| compound | symmetry | case | functional | remark | result | observed |
|---|---|---|---|---|---|---|
| InGa3As2Sb2 | R3m | -1.5% biaxial strain in the (11-20) plane | PET-OMat-S (machine-learned potential) | - | lowest optical phonon at the zone centre (negative if imaginary) 24.19 cm⁻¹ | - |
| LuY₃Ba₄O₁₀ | Cm | biaxially strained by -1% in the (010) plane | DFT-PBEsol | - | lowest optical phonon at the zone centre (negative if imaginary) 65.03 cm⁻¹; mean electronic relative permittivity 4.093; long-wavelength refractive index (mean over directions) 2.023 | - |
| M-type TaYO₄ | - | - | MACE-MPA-0 (machine-learned potential) | - | lowest optical phonon at the zone centre (negative if imaginary) 105.3 cm⁻¹ | - |
| CuPd₇ | Fm-3m | - | EAM (force field) | - | lowest optical phonon at the zone centre (negative if imaginary) 77.64 cm⁻¹ | - |
| In₃GaSb₃As | Pmm2 | - | DFT (LDA) | - | lowest optical phonon at the zone centre (negative if imaginary) 34.02 cm⁻¹ | - |
| ZnMgSSe | P-4m2 | - | r2SCAN+D4 | - | lowest optical phonon at the zone centre (negative if imaginary) 56.83 cm⁻¹; mean electronic relative permittivity 4.889; long-wavelength refractive index (mean over directions) 2.211; birefringence (extraordinary less ordinary index) -0.032 | - |
| tetragonal BaO2 | I4/mmm | +1.5% uniaxial strain along [110] | DFT (r2SCAN) | - | lowest optical phonon at the zone centre (negative if imaginary) 144.4 cm⁻¹ | - |
| LiIO₃ | P6₃ | - | DFT-PBEsol | - | lowest optical phonon at the zone centre (negative if imaginary) 111.6 cm⁻¹; mean lattice thermal conductivity at 300 K 2.474 W/(m K); lattice thermal conductivity across the c axis at 300 K 2.362 W/(m K); lattice thermal conductivity along the c axis at 300 K 2.699 W/(m K); mean lattice thermal conductivity at 300 K with a single isotope of each element 2.479 W/(m K) | thermal conductivity 1.27 W/(m K) (α, single crystal, in the basal plane), thermal conductivity 0.65 W/(m K) (α, single crystal, along c) |
| Al₂PdCuHf₂ | C2/m | - | DFT (r2SCAN) | - | lowest optical phonon at the zone centre (negative if imaginary) 93.49 cm⁻¹ | - |
| Hf₃WS₈ | P-6m2 | - | rVV10 | - | lowest optical phonon at the zone centre (negative if imaginary) 12.26 cm⁻¹ | - |
| RhTeS₂ | C2/m | under biaxial strain of +2.4% in the (001) plane, other dimensions fixed | DFT (r2SCAN) | - | lowest optical phonon at the zone centre (negative if imaginary) 22.06 cm⁻¹ | - |
| CaCoSn | P4/nmm | - | DFT (r2SCAN) | - | lowest optical phonon at the zone centre (negative if imaginary) 78.37 cm⁻¹ | - |
| SnInSb₂ | Cmmm | at the lattice parameters of AuSnSb₂ | DFT (LDA) | - | lowest optical phonon at the zone centre (negative if imaginary) 39.30 cm⁻¹ | - |
| RuKCs₂H₆ | Fm-3m | - | DFT (r2SCAN) | doubtful: the run may have ended in a false, metastable or unconverged electronic or spin state | lowest optical phonon at the zone centre (negative if imaginary) -849.1 cm⁻¹ | - |
| InGe₂NbO₈ | I-4m2 | - | PET-OMat-S (machine-learned potential) | - | lowest optical phonon at the zone centre (negative if imaginary) 104.3 cm⁻¹; mean lattice thermal conductivity at 300 K 6.271 W/(m K); lattice thermal conductivity across the c axis at 300 K 6.425 W/(m K); lattice thermal conductivity along the c axis at 300 K 5.963 W/(m K); mean lattice thermal conductivity at 300 K with a single isotope of each element 6.302 W/(m K) | - |
| SnAl₂Pt₉ | P-3m1 | - | DFT-PBEsol | - | lowest optical phonon at the zone centre (negative if imaginary) 46.54 cm⁻¹ | - |